Computed values

DFT-HSE06 gives ZnIn2SnO6 [Ibca] (carriers: electrons) (remark: or more) a minimum vertical separation between the two lowest conduction bands near the CBM (HSE06) of 3 eV.
DFT-HSE06 predicts that thortveitite-type Cd2As2O7 (remark: or more) has a minimum vertical separation between the two lowest conduction bands near the CBM (HSE06) of 3 eV.
DFT-HSE06 predicts that AgZn2BO4 [I-42m] (remark: or more) has a minimum vertical separation between the two lowest conduction bands near the CBM (HSE06) of 3 eV.
DFT-HSE06 gives Cd2ZnO3 [Cmc21] (carriers: electrons) (remark: or more) a minimum vertical separation between the two lowest conduction bands near the CBM (HSE06) of 3 eV.